HfNbO4 in P21/c, no spin by DFT (r2SCAN) → formation energy per atom -3.27 eV/atom
Rh₂InNiO₆ in R3 by DFT (r2SCAN) → elastic shear modulus 63 GPa, Young's modulus 171 GPa
AlHf₃ in I4/mmm by DFT (r2SCAN) → volume per atom 20.4 Å3/atom
AcLa₂BC₂N in Cmcm, (100) face by DFT (r2SCAN) → work function 1.97 eV
RbWF6 in R-3 by DFT (r2SCAN) → volume per atom 16.1 Å3/atom
calcium ferrite-type MgAl2O4 in Pnma by HSEsol → computed band-gap energy 7.32 eV
Ga₂Os₃Sb₅ in I4̄3m by r2SCAN+rVV10 → elastic shear modulus 104 GPa, Young's modulus 253 GPa
tricalcium aluminate in I4/mmm by DFT (r2SCAN) → ρ 3.56 g/cm3, energy above the lowest-energy combination of other phases 42 meV atom⁻¹, cohesive energy 6.02 eV/atom [experiment: Ca3Al2O6 (Pa-3): density 3.04 g/cm³ (293 K)]
NbWC2 in P63/mmc, (10-13) surface by DFT (r2SCAN) → specific surface energy 2.00 J/m2
CdNi₄Zr in F4̄3m, (110) face, spin-unpolarized by DFT (r2SCAN) → work function 4.21 eV
Pt₈PTe₇ in Cm by DFT (r2SCAN) → formation energy per atom -0.37 eV/atom
Y13HfGe7Se7 in C2 by hybrid DFT (HSE06) → volume per atom 24.3 Å3/atom
AuAgO₂ in P2₁/c, (111) face by DFT (r2SCAN) → specific surface energy 0.96 J/m2
2H-AlAuO₂, (213̄0) face by r2SCAN+rVV10 → specific surface energy 1.58 J/m2
ZnSrBaTeO₆ in P4/nmm, (101) face by HSE06, as a correction to r2SCAN+rVV10 (remark: about 1.6 eV more on a face of like energy) → E_vac − E_VBM (HSE06) 5.92 eV, depth of the HSE06 conduction band minimum below the vacuum level 2.93 eV
TaCaN₂ in P6₃/mmc by DFT (r2SCAN) → elastic shear modulus 139 GPa, Young's modulus 344 GPa
LiSc₁₂N₆H₁₁F₃₀ in P1 by DFT (r2SCAN) → elastic shear modulus 28 GPa, Young's modulus 61 GPa
IrCr₃Cd₂S₈ in P4₃32, (100) face by RPBE → RPBE ΔE_ads(*H) -0.06 eV
W3MoS14 in P3m1 by G0W0 from r2SCAN (with r2SCAN's spin-orbit coupling added) → computed min. direct gap (G0W0, incl. SOC) 1.86 eV, computed G0W0+SOC direct–fundamental gap difference 0.32 eV
Ag₈Te in P4/nmm by r2SCAN+rVV10 → ρ 9.54 g/cm3, energy above the lowest-energy combination of other phases 46 meV atom⁻¹, cohesive energy 3.08 eV/atom, DOS at E_F 0.34 per eV per atom
Hf₁₃Eu₄N₂₁ in C2/m by DFT (r2SCAN) → ρ 10.97 g/cm3, energy above the lowest-energy combination of other phases 21 meV atom⁻¹, cohesive energy 6.85 eV/atom, DOS at E_F 0.34 per eV per atom
Ga₃RbO₅ in P2₁2₁2₁ by DFT (r2SCAN) → formation energy per atom -2.04 eV/atom
Al₂MgCaLi₂N₄ in P1̄ by hybrid DFT (HSE06) → computed band-gap energy 4.26 eV
gadolinium pyrogermanate in Fd3̄m, compare: structure by PBEsol against the same structure relaxed again → PBEsol total energy minus that of the lower structure in the attempt's report -25 meV atom⁻¹